C11H9BrN4S (Pc, monoclinic) was studied in r2SCAN+rVV10 shifted to the HSE06 gap, where its energy at which direct absorption first reaches 1 per micrometre equals 3.37 eV, its calculated onset–gap separation (E_onset − E_gap) equals 0.03 eV, its energy at which direct absorption first reaches 10 per micrometre equals 3.87 eV, its coefficient of direct absorption for 589 nm light equals 0.00 per μm and its ideal solar conversion efficiency of a 0.5 micron thick PV cell without phonon-assisted absorption equals 1.6 %.
Within DFT-r2SCAN, Sr3Ni7B2 (R-3m, rhombohedral) is found to have a real part of the dielectric function at 633 nm of -3.9 and an imaginary part of the dielectric function at 633 nm of 15.
Rh5Zn2GaB2 (P4/mbm, tetragonal) was studied in DFT-r2SCAN, where its unscreened Drude plasma frequency ħω_p equals 4.22 eV, its lowest bare plasma energy over all polarisations equals 3.24 eV, its lowest plasmon energy ħω_pl equals 16.83 eV, its solar absorptance at zero transmittance equals 44 %, its light transmittance τv of a 10 nm layer equals 28 % and its energy width ΔE of the hyperbolic window equals 0.00 eV.
Within DFT-r2SCAN, Sc5CS5 (C2/m, monoclinic) is found to have an average partial charge on scandium by Bader partitioning of 1.79 e, an average partial charge on carbon by Bader partitioning of -2.18 e and an average partial charge on sulfur by Bader partitioning of -1.35 e.